crystal & symmetry & case & method & result \\
\hline
rhombohedral Co$_2$RuLa (11-20) surface & R3m, no. 160 & film thickness 8.3 Å & GGA-PBEsol & surface energy per unit area 1.87 J/m2 \\
triclinic Be$_2$Ge$_2$PSb$_2$As & P1, no. 1 & - & r²SCAN & m$_e$* 0.30 m₀ \\
orthorhombic CuAu & Pmma, no. 51 & neutral gold-on-copper antisite ($\mathrm{Au_{Cu}}$), 32-site supercell & GGA-PBEsol & DOS within ~0.4 eV of E$_F$ 0.282 states/eV per atom \\
monoclinic Al$_9$LaCa$_2$ & C2/m, no. 12 & neutral calcium vacancy defect ($\mathrm{Vac_{Ca}}$), 36-site supercell & r²SCAN & average outward breathing displacement of the defect's nearest neighbours -0.023 Å; largest host-atom relaxation distance 0.153 Å \\
trigonal Pt$_2$RhMg$_3$ (10-10) surface & P-3m1, no. 164 & film thickness 7.6 Å & GGA-PBEsol & work function φ 4.03 eV \\
Ti2VSn & P4/mmm & - & PET-OMat-S (machine-learned potential) & elastic stiffness c44 63.56 GPa; ν$_{VRH}$ 0.313; v$_L$ (polycrystal) 5.311 km/s; v$_t$ (polycrystal) 2.772 km/s; θ$_D$^el 357.9 K \\
BaIn2Te4 & P4/nbm & - & PET-OMat-S (machine-learned potential) & softest optical mode frequency at q = 0 (negative if unstable) 30.13 1/cm \\
InAlGa3Sb5 & Cm & - & r²SCAN+D4 & m$_e$* 0.03 m₀ \\